| Formula | Symmetry | System | Functional | Result |
|---|---|---|---|---|
| TaNb3Cr3 | P6mm, hexagonal | - | MS-B86bl | near-Fermi-level density of states (DOS, window half-width ≈ 0.4 eV) 0.936 states/eV per atom |
| Zr2CoS4 | Cm | P substituting for S (site 4 of 4), 12.5% P | r2SCAN | near-Fermi-level density of states (DOS, window half-width ≈ 0.4 eV) 0.237 states/eV per atom; spin polarisation of the electronic states near the Fermi level -56.99 %; net spin magnetization integrated over the cell 3.022 μB; maximum local spin moment 1.698 μB |
| ZrTiZnGa | I-4m2, tetragonal | Sc(Zr), 1 in 8 | HSE06 | near-Fermi-level density of states (DOS, window half-width ≈ 0.4 eV) 0.591 states/eV per atom |
| MgCu2-type lanthanum dialuminide | - | Ge(Al), 1 in 16 | r2SCAN+D3(BJ) | near-Fermi-level density of states (DOS, window half-width ≈ 0.4 eV) 0.538 states/eV per atom |